DFT results

Q: What does MACE-MPA-0 (machine-learned potential) give for tetragonal Ta5WSn2 in P-4m2?
A: The bulk modulus is 210 GPa.